Simulation summary

At the SCAN+rVV10 level, Nb1 Ta5 W3 (Imm2) (remark: doubtful: it includes the strain energy of another functional's geometry) shows a formation energy referenced to the I4/mmm phases of NbW8 and NbTa8 of -61.98 meV/atom.